Calculated properties

crystal & space group & system & functional & remark & result \\
\hline
Fe2Co2Al7 & I4/mmm & - & r2SCAN & - & incompressibility 162 GPa \\
PrCu2Si2 & I4/mmm & - & r2SCAN & - & calculated density 6.49 g/cm^3; energy relative to the most stable decomposition products -71 meV per atom; electronic DOS g(E_F) 0.24 per eV per atom \\
calcium orthogermanate (Ca2GeO4) & Fd-3m & - & r2SCAN+rVV10 & - & shear modulus G 72 GPa; tensile modulus 184 GPa \\
YZn8Ti7F48 & R-3 & - & r2SCAN0 & the magnetic order is undecided & site magnetic moment (max.) 0.10 μB; spontaneous magnetization 0.01 T \\
Ba3V2O7 & I4/mmm & - & HSE06 & - & E_form -2.82 eV per atom \\
(01-12)-oriented AgSn2Te3 surface & P-3m1 & slab: large & the study of adsorption in HSE06+D4 (starting from r2SCAN+rVV10's structures) & - & CO adsorption energy (HSE06+D4) -0.19 eV \\
(0001)-oriented CsNdS2 surface & P63/mmc & - & r2SCAN+rVV10 & 4f levels left out & valence band maximum below the vacuum level 2.21 eV \\
ZnIn4P4S & R3m & - & r2SCAN & - & r2SCAN electronic dielectric constant 8.71 \\
Ba3Au2 & R-3 & - & PBEsol & - & total magnetic moment per atom 0.00 μB per atom \\
(001)-oriented Mn2Fe surface & I4/mmm & - & r2SCAN & - & surface formation energy 1.80 J m-2 \\
V4BC2 & Cmcm & - & r2SCAN & - & calculated density 5.76 g/cm^3; energy relative to the most stable decomposition products 52 meV per atom; cohesion energy 6.38 eV per atom; electronic DOS g(E_F) 0.45 per eV per atom \\
ZrSi2O6 & C2/c & - & r2SCAN & - & computed minimum vertical gap between the valence and conduction bands 5.65 eV \\
(11-24)-oriented TaVB4 surface & P6/mmm & - & r2SCAN+rVV10 & - & work function Φ 4.51 eV \\
Ni2PtSi4 & C2/m & (310) surface, no spin & r2SCAN & - & surface formation energy 1.63 J m-2 \\
Ag2ZnGeTe2Se2 & C2 & - & r2SCAN+rVV10 & - & total magnetic moment per atom 0.00 μB per atom \\
La2Pt3GaSi4 & Ibam & (021) surface & r2SCAN & - & work function Φ 3.99 eV \\